First-principles data

| Compound | Space group | System | Method | Remark | Result |
|---|---|---|---|---|---|
| amorphous multicomponent oxide with In, Ga and Zn cations in a mole ratio of 5:1:3 | - | random atom, no defects introduced | LAK ΔSCF on r2SCAN geometries | not checked against measurements; a learned potential made the glass | O 1s XPS binding energy shift from the oxygen average of the defect-free film, mean of the 3 sites coordinated to 2 In and 1 Ga 0.06 eV; ΔEB(O 1s) relative to the O average in the defect-free film (mean of the 3 sites coordinated to 2 In, 1 Ga and 1 Zn) 0.30 eV; O 1s XPS binding energy shift from the oxygen average of the defect-free film, mean of the 3 sites coordinated to 2 In and 1 Zn -0.63 eV; O 1s XPS binding energy shift from the oxygen average of the defect-free film, mean of the 7 sites coordinated to 2 In and 2 Zn 0.11 eV; average O 1s binding energy shift of the 4 O atoms coordinated by 3 In, with respect to the O average in the defect-free film -0.48 eV; O 1s XPS binding energy shift from the oxygen average of the defect-free film, mean of the 5 sites coordinated to 3 In and 1 Zn -0.03 eV |
| α-cristobalite SiO2(101) with 4.9 single silanols per nm² | - | etch step (*O)3Si(NH2) + HF(g) + H2O(g) → (*O)3SiF + H2O(g) + NH3(g) (HF replacing NH2, with H2O as the proton's relay), 1.63 nm² cell | transition-state theory on HSE06-D3(BJ)//r2SCAN+rVV10 with a ωB97M-V cluster correction | r2SCAN+rVV10 missed its lab check on barriers; the products lie above the transition state | common logarithm of the rate coefficient in s⁻¹ for crossing the barrier from the adsorbed state at 25 °C 1.6; common logarithm of the rate coefficient in s⁻¹ for crossing the barrier from the adsorbed state at 250 °C 5.7; common logarithm of the rate coefficient in s⁻¹ for crossing the barrier from the adsorbed state at 600 °C 7.8 |
| a shorted capacitor of wurtzite Al0.67Sc0.33N (0001) between TiN(001) electrodes | - | 8 cation planes thick, ordered alloy with zigzag chains of the rarer cation, rock-salt TiN strained to fit the film, abrupt single-domain model | HSE06 band edges on the r2SCAN+rVV10 line-up | this method missed its lab check; the electrode is strained by up to 5.6%; a band edge is near the Fermi level in r2SCAN+rVV10, so carriers may spill into the film | electron Schottky barrier height with polarization pointing away from the interface 1.47 eV; electron barrier Φe at the interface with positive bound polarization charge 0.42 eV; p-type Schottky barrier with polarisation pointing away from the interface 2.45 eV; p-type Schottky barrier with polarisation pointing towards the interface 3.49 eV |
| one Re atom on a perfect, vacancy-free 1T-PtS₂ ML sheet (freestanding) | - | - | r2SCAN+rVV10 | not checked against measurements; assumes that the spin changes freely | ΔE‡ for passage through the sheet, relative to the landing site 1.73 eV; through-plane migration barrier across the sheet from the deepest site 1.74 eV |
| calcium and hafnium co-doped Al₀.₇₅Sc₀.₂₅N, hexagonal BN-like polymorph with planarity enforced, 2.08% and 2.08% of cation sites respectively | - | stress-free, Al₃₄Sc₁₂HfCaN₄₈ SQS supercell, one configuration | GGA-PBEsol | not checked against measurements | unit-cell dimension a 3.423 Å; c lattice parameter 4.273 Å |
| gas-phase EI fragmentation pathway AlClBr + e⁻ → AlBr + Cl⁺ + 2e⁻ | - | - | B2GP-PLYP-D3(BJ)//ωB97X-D3(BJ) | not checked against measurements | thermochemical reaction threshold ΔE(0 K) 15.90 eV |
| amorphous In-Ga-Zn oxide (In:Ga:Zn = 1:1:4) | - | H atom (neighbours Zn at 1.72 Å (which has 3 O), Zn at 1.76 Å (4 O); nearest O at 2.41 and 2.44 Å) at interstitial H (charge 0; as H on metal; nearest metals Zn at 1.7 Å, Zn at 1.8 Å, Ga at 3.1 Å, Ga at 3.2 Å and Zn at 3.7 Å) | HSE06 on r2SCAN geometries | a learned potential made the glass; the structure isn't a minimum in HSE06; this form is never the stable one in HSE06 | isotropic hyperfine constant A_iso of ¹H 740 MHz; A_min(¹H) (hyperfine principal value of smallest magnitude) 737 MHz; principal hyperfine parameter Aii of ¹H (second largest in magnitude) 739 MHz; ¹H A-tensor principal value (largest by absolute value) 743 MHz |
| complex of Ir(SiH₃)(CO)₃ with SiH₃CH₂CHCH₂ resulting from gas-phase silyl group transfer between Ir(CH₂CHCH₂)(CO)₃ and Si₂H₆ | - | spin multiplicity 1 | r2SCAN-D4//ωB97X-D3(BJ) | not checked against measurements | ΔH_298 with respect to the isolated reactants -95.2 kJ mol⁻¹ |
| bare NiAl(110) surface | - | F atom (in CF2; bonded to C; one of 2 alike) of reacted CF3 (split into CF2 (on Ni) and F (on Al)), coverage = 1.08/nm2 | r2SCAN ΔSCF on r2SCAN+rVV10 geometries | its lab check passed, but had no case like this; other products may be lower | F 1s binding energy (referenced to the Fermi level, calibrated to one measured line) 686.89 eV |
| gas-phase dissociative ionization e⁻ + GeMe2(NMe2) → GeMe(NMe2) + CH3⁺ + 2 e⁻ | - | - | PBE0-D3(BJ)//ωB97X-D3(BJ) | not checked against measurements | thermochemical reaction threshold ΔE(0 K) 11.51 eV |
| Pca2₁ ZrO₂ with 6.25% Al on cation sites, compensated by vacancies on 1.56% of O sites | - | (111) layer under equibiaxial strain of 0%, one Zr₃₀Al₂O₆₃ special quasi-random cell, domain-wall-free switching through Pbcm with oxygen displaced across the cation layers | r2SCAN+rVV10 | this method missed its lab check; real films switch at far lower fields | intrinsic Ec from the steepest slope of the path (forward) 15.6 MV/cm; intrinsic coercive field from max. dE/dP along the path, backward switching 13.3 MV/cm |
| CH3CH2CH2CH adsorbed on Si-terminated ZrSi2(021) (axes c < a < b) | - | - | rev-vdW-DF2 | - | net atoms-in-molecules (AIM) charge of the adsorbate -1.05 e; adsorbate-induced work function change, one adsorbate per 0.92 nm² -0.33 eV; largest harmonic frequency of the adsorbed species 3002 cm⁻¹ |
| Mg/Ta co-doped tetragonal HfO₂ (P42/nmc) with 6.25% Mg and 12.5% Ta on the cation sites | - | stress-free, Hf₂₆Ta₄Mg₂O₆₄ SQS supercell, one configuration | GGA-PBEsol | the same calculation in r2SCAN+rVV10 missed its lab check; the tetragonal cell is distorted, and is tetragonal only on average; functionals disagree widely | average low-frequency dielectric constant at constant strain 47.4; lowest principal low-frequency permittivity at constant strain, electronic plus ionic 19.9; intermediate principal static dielectric constant at constant strain 46.1; greatest principal value of the static relative permittivity tensor at zero strain change 76.1 |
| reaction N2* → 2 N* on Si-terminated MnP-type RhSi(011) (axes b < a < c) | - | - | optB88-vdW//rev-vdW-DF2 | the same calculation in rev-vdW-DF2 missed its lab check; a much lower path may exist | forward barrier Ea,fwd, referenced to the adsorbed reactant 3.03 eV; transition-state energy referenced to the vapor-phase reactant 2.88 eV |
| amorphous Al2O3 with 7.2 OH per nm² | - | reaction Mo(CO)6 → Mo(CO)5* + CO at a full inhibitor layer of 1,2,4-triazole (bound by triazole + OH* → C2H2N3* + H2O; 2.7 per nm²), less one molecule per cell,, 1.11 nm² cell, gas at 10 Pa | transition-state theory on optB88-vdW//r2SCAN+rVV10 | not checked against measurements; one patch of a glass that a learned potential made; the slab has a lower form; with estimated vibrations | Arrhenius activation energy at 250 °C, relative to the adsorbed state 1.17 eV; lg(k/s⁻¹) for the reaction starting from the adsorbed state, 250 °C 1.0; log10 of the backward rate constant (s⁻¹) at 250 °C 7.2; log10[k_des(product) (s⁻¹)] at 250 °C 12.5; log10 of the reaction probability per impingement at T = 250 °C -9.2 |
| SiGe (F-43m) at a substitutional Sn doping level of 3.7×10²⁰ cm⁻³ (Ge-site dopant fraction x = 1.56%) | - | periodically doped ordered alloy, neutral impurities, r2SCAN cell parameters from before doping, excluding SOC | TASK on r2SCAN geometries | not checked against measurements | number of free charge carriers in the host bands per impurity atom 0.00 |
| a-InZnO (In:Zn = 1:3) | - | Zn atom (bonded to 4 O; 3.08 Å from the defect) at an O vacancy (charge 0; the missing O was bonded to 1 In and 3 Zn; nearest metals Zn at 1.4 Å, Zn at 1.8 Å, In at 2.0 Å, Zn at 2.5 Å and Zn at 3.1 Å) | r²SCAN | such values missed their lab check; a learned potential made the glass; the structure isn't a minimum in HSE06 | ⁶⁷Zn NQCC (C_Q) 14.2 MHz; η (EFG) 0.80 |
| scandium trialuminide | Pm-3m | Cu3Au-type (L1_2), tensile loading in the [111] direction, zero transverse and shear stresses | RPBE | the same calculation in r2SCAN missed its lab check | tensile σ_ideal (first true-stress peak) 13.6 GPa |
| molybdenum | - | after r2SCAN structural relaxation | HSE06 + Boltzmann transport with a constant mean free path | not checked against measurements | transverse Lorentz-force magnetoresistance Δρ/ρ (mean over three axes, B × MFP = 100 T nm) 0.71 %; transverse Lorentz-force magnetoresistance Δρ/ρ (mean over three axes, B × MFP = 1000 T nm) 27 %; ordinary (orbital) longitudinal magnetoresistance averaged over three axes at a field–mean-free-path product of 100 T nm 0.047 %; ordinary (orbital) longitudinal magnetoresistance averaged over three axes at a field–mean-free-path product of 1000 T nm 1.1 % |
| YMgAg | P-62m | r2SCAN structure | HSE | - | average carrier speed at the Fermi level 5.23 ×10⁵ m/s |
| gaseous SiBr(OMe)3⁻ | - | doublet, anion of: bromotrimethoxysilane | ωB97X-D3(BJ) | the ion is at best metastable | max. bond angle O-Si-O 105 degrees |
| Zn on Sn's site in free-standing monolayer 1T-SnS2 | - | - | rev-vdW-DF2 | the same atoms are lower as another defect; an unsure charge correction; such values missed their lab check | (+2/0) charge transition level above the VBM -0.01 eV; (+2/0) charge transition level below the CBM 1.49 eV; ε(+2/0) vs. vacuum -6.95 eV |
| clean W(110) surface | - | reaction [S]* + HfI4 → I* + [S]HfI3* at a full inhibitor layer of butanethiol (bound by BuSH → C4H9* + S* + ½ H2; 2.7 per nm²), at a gas pressure of 10 Pa, in a 1.48 nm² simulation cell | transition-state theory on rev-vdW-DF2//r2SCAN+rVV10 | not checked against measurements; the product can fall back, so it assumes a further step that takes 1 s; with estimated vibrations | log10 of the net turnover frequency in s⁻¹ at 150 °C, neglecting competing reactions -7.2; log10 of the net turnover frequency in s⁻¹ at 250 °C, neglecting competing reactions -8.6; log10 of the net turnover frequency in s⁻¹ at 350 °C, neglecting competing reactions -9.5 |
| a-HfO₂ with a surface OH coverage of 6.7 per nm² | - | reaction MoO2Br2 → MoO2Br* + Br*, at a gas pressure of 10 Pa, in a 1.19 nm² simulation cell | transition-state theory on r2SCAN+rVV10 | this method missed its lab check on sticking probabilities; a lower path may exist; one patch of a glass that a learned potential made; other bonds change too; the product can fall back, so it assumes a further step that takes 1 s; the saddle may be that of another motion; with estimated vibrations | log10 of the net turnover frequency in s⁻¹ at 150 °C, neglecting competing reactions -1.7; log10 of the net turnover frequency in s⁻¹ at 250 °C, neglecting competing reactions -1.2; log10 of the net turnover frequency in s⁻¹ at 350 °C, neglecting competing reactions -1.0; log10 of the net turnover frequency in s⁻¹ at 450 °C, neglecting competing reactions -1.8 |